Computed values

Compound	System	Method	Remark	Result
H at an interstitial site in amorphous In-Ga oxide (In:Ga = 2:1 at. ratio)	180-atom sample no. 6	r2SCAN + transition-state theory	a learned potential made the glass; not checked against measurements	kinetic isotope effect for diffusion, D_H/D_D, at 100 °C 2.8; kinetic isotope effect for diffusion, D_H/D_D, at 200 °C 2.2; kinetic isotope effect for diffusion, D_H/D_D, at 300 °C 1.9
hydrogen interstitial (H_i) in a-In-Sn-Zn-O with In:Sn:Zn = 1:1:1	150-atom sample no. 2	r2SCAN + transition-state theory	a learned potential made the glass; not checked against measurements	kinetic isotope effect for diffusion, D_H/D_D, at 100 °C 3.1; kinetic isotope effect for diffusion, D_H/D_D, at 200 °C 2.5; kinetic isotope effect for diffusion, D_H/D_D, at 300 °C 2.2; kinetic isotope effect for diffusion, D_H/D_D, at 400 °C 1.9